Computed values

- SrRu2BGe2 in P4/mmm: SOGGA formation energy -0.46 eV per atom
- BeNaAgSiSe4 in I-4, -2.4% uniaxial strain along [110], other dimensions held: r2SCAN (remark: without LO-TO splitting) highest Γ-point phonon frequency 506 cm-1
- MoSi2-type Au2Al: EAM (force field) mean atomic volume 17.4 Å^3/atom
- La3FeBi in R3m, +1% biaxial strain in the (0001) plane: r2SCAN out-of-plane strain normal to (0001) -0.585 %
- AuCd2GaTe4 in I-42m: r2SCAN mean atomic volume 32.6 Å^3/atom
- HfV2PtS8 in C2/m, at the lattice parameters of HfSn2PtS8: r2SCAN (remark: without LO-TO splitting) highest Γ-point phonon frequency 332 cm-1
- LaIr3Rh2 in P6/mmm: optB88-vdW formation energy -0.39 eV per atom
- Lu3GeS2 in P-3m1: PBEsol elastic stiffness coefficient c33 138.9 GPa, elastic stiffness coefficient c44 78.03 GPa, isotropically averaged Drude plasma energy 4.015 eV, in-plane Drude plasma frequency 4.234 eV, Drude plasma energy ħω_p along the c axis 3.535 eV, orientation-averaged ρλ product 19.86 10⁻¹⁶ Ω m²
- ordered Sr0.5Ca0.5RhGe in P4mm: r2SCAN ρ 6.079 g/cm³, nearest-neighbor distance averaged over all atoms 2.703 Å, cell parameter a 4.202 Å, lattice parameter c 7.406 Å, average Sr-site bond length (18 nearest neighbors) 3.673 Å
- Sr2Mg4Bi3Sb in Amm2: r2SCAN formation energy -0.70 eV per atom
- Al4ZnGa in P4/mmm, on the lattice of Mg4ZnGa: HSE12+SOC theoretical bandgap 0.00 eV
- CsKS in P4/nmm: GW (G0W0 from PBEsol) theoretical bandgap 3.94 eV
- CaPdO3 in P63mc: r2SCAN mean atomic volume 13.4 Å^3/atom
- ordered CoPSe0.25S0.75 in R3: PBEsol mean atomic volume 13.0 Å^3/atom
- Cd4Br3Cl5 in Pm: r2SCAN+D4 mean atomic volume 26.8 Å^3/atom
- ordered Sn0.1Ge0.2Si0.7 in R3m: r2SCAN formation energy 0.07 eV per atom
- Y2Pt2Te in P-6m2, on the lattice of Y2Ni2Te: PBEsol (remark: doubtful) phonon contribution to the basal-plane electrical resistivity at 300 K 61.68 μΩ-cm, c-axis electron-phonon resistivity at 300 K 101.1 μΩ-cm, electron-phonon mass enhancement parameter λ 0.146, electron mean free path λ (300 K) 9.490 nm
- Ti2PtAl3 in Cmmm: r2SCAN+SOC formation energy -0.72 eV per atom
- ZrMo2O8 in Pmn21, (001) biaxial strain, ε∥ = +1.6%, ε⊥ = 0: r2SCAN+D3(BJ)-ATM theoretical bandgap 3.70 eV
- Y5Te in P4/mmm: PBEsol lowest zone-center optical phonon frequency (negative if imaginary) 59.45 cm-1
- Cu3PtNi2 in P3m1: PBEsol lowest zone-center optical phonon frequency (negative if imaginary) 50.82 cm-1
- CaPtAs2O8 in C2/m: PET-MAD-S 1.6 (machine-learned potential) mean atomic volume 13.0 Å^3/atom
- Cs3K3BrCl2I3 in Cm: LDA hole effective mass mh* harmonically averaged over directions 1.207 m0, mixing energy relative to CsKBrI and CsKClI in the R3m structure 1.233 meV atom⁻¹
- LiIBr2 in P63/mmc: SevenNet-l3i5 (machine-learned potential) elastic stiffness coefficient c44 1.07 GPa, isotropic Poisson ratio (VRH) 0.360
- Pb2CdS3 in P-3m1: PBEsol hole effective mass mh* harmonically averaged over directions 0.436 m0, Hill-averaged shear modulus GH 26.50 GPa, VRH Young's modulus 70.30 GPa, elastic stiffness coefficient c11 98.96 GPa, elastic stiffness coefficient c12 51.32 GPa
- ordered In0.2Al0.8N in Imm2: PET-MAD-S 1.6 (machine-learned potential) (remark: without LO-TO splitting) highest Γ-point phonon frequency 793 cm-1
- RhPt in P4/nmm: MACE-MPA-0 (machine-learned potential) (remark: without LO-TO splitting) highest Γ-point phonon frequency 205 cm-1
- Zr3Ir2NiZnAl2 in Amm2, at the lattice parameters of Ti3Ir2NiZnAl2: r2SCAN ρ(300 K) 61.2 μΩ-cm
- Zr3SSeTe4 in P3m1: HSE03+SOC theoretical bandgap 0.00 eV
- ordered ZnS0.25Se0.25Te0.5 in P-42m: Stillinger-Weber (force field) lowest zone-center optical phonon frequency (negative if imaginary) 93.25 cm-1
- ScNiGa in P63/mmc: PBEsol mean atomic volume 15.2 Å^3/atom
- ordered In0.2Al0.8As0.2P0.2Sb0.6 in Cm: LC-ωPBE theoretical bandgap 5.50 eV